Task: estimate the PBEsol result for Si: the Si(001) surface with 1 Ge, 4 O and 1 H added, and 1 Si removed, structure 5a549b.
Answer: energy relative to the starting structure -4.77 eV